Computed values

LAK gives tetragonal HgClI in #115 (+1.5% shear strain between [100] and [001]) a calculated smallest direct gap of 1.101 eV.